Computed values

When TaO<sub>2</sub>F (P4<sub>2</sub>/mmc) ((001) in-plane biaxial strain of -3%) is calculated with PBE, the energy relative to the unstrained cell is 46.95 meV/atom and the mean in-plane stress, positive in tension is -17.22 GPa.